Calculated properties

## RuWO5 (space group Pmma), neutral F interstitial, 28-atom cell, from the pure elements
WC results
remark: doubtful: it includes the strain energy of another functional's geometry
formation energy: -0.29 eV

## Ge7C (space group R3m), neutral Ge vacancy (site 1 of 3), under -1.6% of biaxial strain in the (111) plane, 32-atom cell
GGA-PBEsol results
remark: doubtful: the result may have an error that comes from the set-up or the analysis
mean outward shift of the defect site's first shell of neighbours: 0.279 Å